DFT results

baddeleyite (zirconium(IV) oxide), defect pair of a Nb-on-Zr substitution and an O-site vacancy, charge +1, on the O site with 3 Zr at 2.05 to 2.16 Å, atom: O with 1 Nb at 1.90 Å and 2 Zr at 2.15 to 2.28 Å, 1.9 Å from the defect by PBEsol ΔSCF on r²SCAN geometries (remark: such values missed their lab check) -> O 1s BE shift referenced to the same crystallographic site in the pristine host 0.72 eV, O 1s core-level binding energy shift relative to the average over O sites in the perfect crystal 0.49 eV
zinc-blende gallium monophosphide [F-43m], Se-on-P substitution, optimal growth conditions for doping, Se at -1.38 eV and P at -1.05 eV on a chemical-potential scale where the pure elements are 0 by r²SCAN with HSE06 band edges + a hydrogenic model with r²SCAN's band mass (remark: not checked against measurements) -> ΔEf(q = 0) with the Fermi energy at the VBM 1.60 eV